Simulation summary

We ran DFT-HSE06 on Zr8Ir5RhCo2 (Cm, no. 8) (remark: doubtful: it includes the strain energy of another functional's geometry) and found that its formation energy is -0.78 eV per atom.

We ran DFT-PBEsol on a neutral Al vacancy (V_Al) (site 2 of 3) in In3Al3N4P2 (P1, no. 1) (24 atoms/cell) and found that its net μ_spin per cell is 0.914 Bohr magnetons and its maximum site-projected spin moment is 0.141 Bohr magnetons.

When Cl substituting for Te (site 1 of 4) in ZrSeTe (Cm) (1 in 12) is calculated with HSE06+D3(BJ), the substitution energy is -1.17 eV.

When the (100) surface of SrPdNiSb2 (P4/nmm) (9.0 Å film) is calculated with DFT-r2SCAN, the work function Φ is 3.90 eV.

When CsRbGeCl3Br (Amm2, no. 38) is calculated with DFT-HSE06 (remark: doubtful: the cell and its end members may not have kept one structure), the formation energy referenced to the I4mm phases of Cs2GeCl3Br and Rb2GeCl3Br is 1.649 meV atom⁻¹.

In the lab, undoped Se (hexagonal, P3121) shows a band gap of 1.74 eV (300 K, direct). We ran HSE06+D3(BJ) on Ag substituting for Se in trigonal Se (P3121) (3.7% Ag) and found that its calculated largest Eg near the Fermi energy is 0.659 eV.

We ran DFT-r2SCAN on a neutral Au vacancy (V_Au) (next to 3 Au, 3 Ge and 8 Sc) in Sc4Au3Ge (R-3m, no. 166) (32-atom cell, μi = μi(pure element)) and found that its formation enthalpy is 1.62 eV.

When a neutral Bi vacancy (site 3 of 3) in LaBi3Fe4O12 (Pm) (40-atom cell) is calculated with DFT-HSE06, the calculated largest Eg near the Fermi energy is 0.803 eV, the calculated ε(lowest unoccupied) − ε(highest occupied) is 0.000 eV, the net μ_spin per cell is 37 Bohr magnetons and the maximum site-projected spin moment is 4.103 Bohr magnetons.